Computed values

DFT (PBEsol) gives the band of the Si-O stretch of OH bonded to Si (2 modes per cell) at the reacting site after the step Hf-O-H* + InMe3 → Hf-O-InMe2* + CH4 (earlier: HfCl4 binds at O-H and loses Cl as HCl, then H2O replaces the grafted group's Cl with OH, releasing HCl (three times)) on SiO$_{2}$(101) (α-cristobalite, 4.9 single silanols/nm²) (1.6 nm² cell) (remark: not checked against measurements; noisy force constants; the product may have lower forms) an IR intensity per cell from the dynamic dipole normal to the surface of 110 km/mol.